First-principles data

r2SCAN+D4 predicts that the Ho-Ir compound Ho₄Ir₃ (R3̄m, No. 166) has a shear modulus of 48 GPa and a Young's modulus of 128 GPa.
r2SCAN+U+rVV10 gives the thallium chromium oxide TlCrO₃ (Pnma, No. 62) a shear modulus of 92 GPa and a Young's modulus of 240 GPa.
DFT-r2SCAN predicts that La₃AgSiS₇ (P6₃, No. 173) has a shear modulus of 34 GPa and a Young's modulus of 87 GPa.
DFT-PBEsol gives the nickel palladium telluride NiPd₂Te₂ (Ibam, No. 72) a shear modulus of 32 GPa and a Young's modulus of 87 GPa.
r2SCAN+rVV10 gives the silver cadmium gallium telluride AgCdGaTe₃ (Cc, No. 9) a shear modulus of 16 GPa and a Young's modulus of 42 GPa.
r2SCAN+rVV10 gives AgCd₂GaSe₂S₂ (Cm, No. 8) a shear modulus of 15 GPa and a Young's modulus of 42 GPa.
DFT-r2SCAN gives the lead mercury oxide PbHg₂O₄ (C2/m, No. 12) a shear modulus of 33 GPa and a Young's modulus of 88 GPa.
DFT-r2SCAN gives DyNbO₄ (dysprosium orthoniobate) (I4₁/amd, No. 141) a shear modulus of 46 GPa and a Young's modulus of 124 GPa.